- BaGa2O(BO3)2 (R32, no. 155), (01-12) surface, top layer O (out of OB), then B (out of OB) and O: r2SCAN filled surface-state level above Ev 0.99 eV, directionally averaged tensile surface stress -0.1 N/m
- Mg3ZnO4 (R-3m), (01-12) surface, ending in half a plane of O over half a plane of Mg, half a plane of O and MgZn: r2SCAN specific surface energy 1.92 J m-2
- 15R-SiC, B_{Si} center, Wyck. 3a, frac. coords. 0 0 0.53: r2SCAN with HSE06 band edges (remark: further charges may be stable) acceptor ionization energy (0/−1) 0.47 eV, (0/−1) defect level below the bottom of the conduction band 2.38 eV; vs observed: SiC (15R, R3m): defect level above the valence band = 0.73 eV (for B, acceptor, optical ionisation)
- Ti2Ni2AlBi (I-42d, no. 122), V_{Ti} center: r2SCAN with HSE06 band edges (remark: further charges may be stable) N_unpaired (q = +2) 0.00, N_unpaired (q = 0) 2, N_unpaired (q = -1) 1, N_unpaired (q = -3) 1
- hexagonal GaN, (Zn_{Ga} + V_{Ga}) complex: HSE06 (remark: Zn_Ga–v_Ga(-4) may not be converged; Zn_Ga–v_Ga can rearrange into a lower defect) (−3/−4) defect level above the top of the valence band 3.14 eV, (−3/−4) defect level below the bottom of the conduction band 0.06 eV
- Mn3Pt (I4/mmm), (112) surface, ending in Mn3Pt over Mn3Pt: r2SCAN specific surface energy 1.71 J m-2
- CoPd2Se2 (Ibam, no. 72), (010) surface, top layer Se, then Pd: r2SCAN workfunction 4.91 eV
- SrS3 (P-421m, no. 113), (100) surface, top layer S, then SrS, from the bulk band edges: HSE06 ionisation energy 6.28 eV
- B2CS (I-42d, no. 122), C_{B} center: DD-RSH-CAM (+1/−1) defect level above the top of the valence band 1.75 eV, (+1/−1) defect level below the bottom of the conduction band 0.56 eV
- β-HfMo2O8, Hf_{i} center: r2SCAN with HSE06 band edges ZPL energy for hole capture by the +3 charge state 2.70 eV, reorganisation energy λ for hole capture by a centre of charge +3 0.55 eV, mean phonon energy of the q → q + 1 hole-capture transition with q = +3 79 meV, lower-bound Huang-Rhys factor for capture of a hole by the defect with charge +3 7.0, classical energy barrier for hole capture by multiphonon emission at charge +3 2.11 eV, luminescence peak if a centre of charge +3 captures a hole radiatively 2.15 eV
- high-temperature clinoenstatite (MgSiO3), N_{O} center, 8f (0.15, 0.47, 0.88): r2SCAN with HSE06 band edges N_unpaired (q = +1) 0.00, N_unpaired (q = 0) 1, N_unpaired (q = -1) 0.00
- pseudowollastonite-type SrSiO3, N_{O} center, 8f (0.11, 0.31, 0.75): r2SCAN with HSE06 band edges (remark: further charges may be stable) emission FWHM at 300 K for electron capture in charge state 0 0.78 eV
- nickelpicromerite (K2Ni(SO4)2·6H2O), (010) surface, top layer O, then H, from the bulk band edges: HSE06 conduction band minimum below the vacuum level 1.23 eV
- In0.667Sc5.333WO12 (R-3, no. 148), random alloy: r2SCAN heat of mixing 7.1 meV atom⁻¹, regular-solution coefficient of the mixing energy 0.226 eV per shared site, calculated density 5.29 g/cc, departure of the cell volume from Vegard's law (positive if larger) 0.1 %
- CdZn4Te4Se (Imm2, no. 44), V_{Cd} center: HSE06 (−1/−2) defect level above the top of the valence band 0.53 eV, (−1/−2) defect level below the bottom of the conduction band 1.50 eV
- alpha-TiO, (001) surface, top layer TiO, then Ti: r2SCAN workfunction 3.11 eV; vs observed: TiO (phase not stated): work function = 4.7 eV (photoemission spectroscopy)
- Rb2C6O4Br2·2H2O (P21/c, no. 14), (101) surface, top layer Br, then half a layer of H and O: r2SCAN+rVV10 change in distance of the outermost Br atoms from the slab midplane on relaxation 0.01 angstrom
- Ti2AlN (R3m), (0001) surface, ending in Al over Ti and N: r2SCAN workfunction 4.03 eV
- BiHgO2Cl (P21/m, no. 11): r2SCAN+rVV10 energy above hull (E_hull) 34 meV atom⁻¹, crystal binding energy relative to isolated atoms 3.11 eV per atom, calculated density 8.25 g/cc, spin-orbit-corrected formation energy per atom -0.960 eV per atom
- La2TiO5 (Pnma, no. 62), La_{i} center: r2SCAN with HSE06 band edges (remark: further charges may be stable) N_unpaired (q = +3) 0.00, N_unpaired (q = +2) 1, N_unpaired (q = +1) 2
- CdInSbTe (R3m), (01-18) surface, ending in CdInSbTe over CdInSbTe, from the bulk band edges: r2SCAN+rVV10 ionisation energy 4.94 eV
- Ba2Ag2NiO2Se2 (I4/mmm, no. 139), (001) surface, top layer half a layer of Ag, then Se, from the bulk band edges: HSE06 conduction band minimum below the vacuum level 4.08 eV
- Mg0.877Sn0.123O (Fm-3m), random alloy: r2SCAN (remark: The cell didn't keep the structure that is given, since its atoms moved up to 1.1 Å from their sites and it was strained by 7%, so its values are those of a distorted form) average volume per atom 10.5 Å³/atom
- Ba3MnN3 (P63/m): r2SCAN average volume per atom 22.8 Å³/atom
- D022 TiAl3, dilute Ge solute: r2SCAN (remark: it replaces Al) dissolution energy at saturation -0.17 eV, ΔV -0.8 Å³ per solute atom
- ErIrGe2 (Immm), (100) surface, ending in ErIrGe2 over ErIrGe2: r2SCAN change in distance of the outermost Ir atoms from the slab midplane on relaxation -0.12 angstrom, change in distance of the outermost Ge atoms from the slab midplane on relaxation 0.22 angstrom
- Bi4(P2Se6)3 (P-1, no. 2), H_{i} center, at the chemical potential limit most favorable to the defect: r2SCAN+rVV10 with HSE06 band edges E_form at the VBM (q = +1) -0.03 eV, E_form at the VBM (q = -1) 2.76 eV
- BaTi4O9 (Pmmn, no. 59), (011) surface, top layer BaO, then O, from the bulk band edges: r2SCAN conduction band minimum below the vacuum level 2.66 eV
- ilmenite-type ZnSnO3, V_{Zn} center, at the chemical potential limit most favorable to the defect: r2SCAN with HSE06 band edges formation energy (EF = Eg/2) 4.06 eV
- LiTa3O8 (P21/c), (10-1) surface, ending in O over 2 O and O: r2SCAN filled surface-state level above Ev 0.66 eV, directionally averaged tensile surface stress -1.0 N/m
- Li2Pt(IO3)6 (P3), interstitial O, in equilibrium with the phases into which the crystal would decompose: r2SCAN with HSE06 band edges E_form at the VBM (q = +2) -0.76 eV, E_form at the VBM (q = +1) 0.57 eV, E_form at the VBM (q = 0) 1.60 eV, E_form at the VBM (q = -1) 4.40 eV, E_form at the VBM (q = -2) 6.30 eV
- Ru2Si3 (Pbcn, no. 60), In_{Si} center, 8d site (0.13, 0.4, 0.4): DD-RSH-CAM acceptor ionization energy (0/−1) 0.00 eV, (0/−1) defect level below the bottom of the conduction band 0.87 eV